Q: What does HSE06-D3(BJ)//r²SCAN+rVV10 with a ωB97M-V cluster correction give for the reaction SiH2Cl2(g) → SiHCl2* + H* (dissociative adsorption) at two bonded surface atoms (bare Si and bare Si) on Si(110) surface with its remaining dangling bonds terminated by H (lateral cell area of 1.25 nm²) (remark: not checked against measurements)?
A: The E_ads before reaction (negative = bound) is -0.47 eV and the energy change on going from the separated reactants to the product is -2.49 eV.